Calculated properties

When Zn₄Ag (110) (space group I4/m) (film 8.7 angstroms in thickness) is calculated with SevenNet-0 (machine-learned potential), the E_surf is 0.80 J m⁻².

When a neutral Mo-on-Ni antisite defect (MoNi) in CuNiMo (space group P6̄m2) (36-atom supercell) is calculated with GGA-PBEsol, the D(E) averaged from about 0.4 eV below to about 0.4 eV above EF is 0.551 states/eV per atom.

When the (100) surface of SmRu2Si2 (space group I4/mmm) (4.2 Å film) is calculated with GGA-PBEsol, the vacuum work function is 4.16 eV.

We ran GGA-PBEsol on PdSr₂TeO₆ (space group C2/m) and found that its mean clamped-ion dielectric constant is 5.064 and its direction-averaged n(0) is 2.250.

When an Ir-on-Rh substitution (IrRh) in In₃Rh₂Hf₃ (space group P6̄2m) (site fraction 1/6) is calculated with HSE06 hybrid DFT, the D(E) averaged from about 0.4 eV below to about 0.4 eV above EF is 0.344 states/eV per atom.

When the (001) surface of rock-salt ThC (space group Fm-3m) (13.2 Å film) is calculated with rMS-RPBEl, the vacuum work function is 2.60 eV.

When AlBAs₂ (space group P1) is calculated with r2SCAN meta-GGA, the cell length a is 3.664 Å, the b is 6.543 Å and the unit-cell parameter c is 9.693 Å.

We ran GGA-PBEsol on the (100) surface of Sr3Ga4 (space group Immm) (8.6 Å film) and found that its vacuum work function is 3.05 eV.

We ran r2SCAN meta-GGA on the (100) surface of Ti3GaC (space group P4/mbm) (11.6 Å film) and found that its vacuum work function is 2.60 eV.

When the (001) surface of Cs2PuO2Cl4 (space group C2/m) (11.8 Å film) is calculated with GGA-PBEsol, the E_vac − E_VBM is 5.60 eV.

We ran vdW-DF2 on Sn substituting for Mg (next to 4 Mg and 4 Zr) in Mg2ZrRh (space group F-43m) (1 in 16) and found that its D(E) averaged from about 0.4 eV below to about 0.4 eV above EF is 0.759 states/eV per atom.

When Ca2MgTe2S (space group Immm) is calculated with TASK, the photon energy at which the absorption coefficient reaches 10 μm⁻¹ is 4.416 eV, the optical reflectance for 589 nm light is 15.05 %, the refractive index n (λ = 589 nm) is 2.268, the extinction coefficient k at 589 nm is 0.000, the refractive index n (λ = 193 nm) is 2.475 and the extinction coefficient k at 193 nm is 1.724.

When a neutral Te-site vacancy (VTe) (site 7 of 7) in Hg₆CdTe₇ (space group Cm) (42-atom supercell) is calculated with MN15, the theoretical maximum bandgap in the neighbourhood of the Fermi energy is 0.864 eV and the theoretical highest occupied to lowest unoccupied eigenvalue gap is 0.864 eV.

When a neutral Cs-site vacancy (VCs) (next to 2 Br and 4 Cl) in Cs₄Cl₃Br (space group I4/mmm) (32-atom supercell) is calculated with HSE06 hybrid DFT, the theoretical maximum bandgap in the neighbourhood of the Fermi energy is 5.825 eV, the theoretical highest occupied to lowest unoccupied eigenvalue gap is 0.000 eV, the net spin magnetic moment per cell is 1 μ_B and the largest on-site spin moment is 0.222 μ_B.

We ran SevenNet-0 (machine-learned potential) on Ba3CaO4 (space group Pm-3m) and found that its incompressibility is 70 GPa.

We ran HISS on SnV₈ (101) (space group I4/mmm) (film 11.5 angstroms in thickness) and found that its theoretical Eg is 0.00 eV.

When AgZrSc₄ (110) (space group P4/mmm) (film 9.0 angstroms in thickness) is calculated with HSEsol, the theoretical Eg is 0.00 eV.

We ran MACE-MPA-0 (machine-learned potential) on Ni substituting for In (6-fold site) in In3S4 (space group I41/amd) (1 in 12) (remark: doubtful) and found that its substitution energy E_sub is -0.07 eV.

We ran PET-OMat-S (machine-learned potential) on orthorhombic FeLuO₃ (100) (film 8.3 angstroms in thickness) and found that its E_surf is 1.27 J m⁻².

When Al₆Ir₅ (space group C2/m) is calculated with r2SCAN+SOC, the D(E) averaged from about 0.4 eV below to about 0.4 eV above EF is 0.243 states/eV per atom.

We ran HSE06 hybrid DFT on Al₂O₃ (001) (space group P2₁/c) (film 10.1 angstroms in thickness) and found that its E_vac − E_VBM is 8.58 eV.

When Sn₃Ge₄Si₅ (space group Cm) is calculated with r2SCAN meta-GGA, the D(E) averaged from about 0.4 eV below to about 0.4 eV above EF is 0.081 states/eV per atom.

We ran GGA-PBEsol on Al₄NiCu₃ (space group P4/mmm) and found that its V/N is 12.5 Å³/atom.

We ran PET-OMat-S (machine-learned potential) on Ir₅NbTa₄ (space group P4/mmm) and found that its V/N is 16.2 Å³/atom.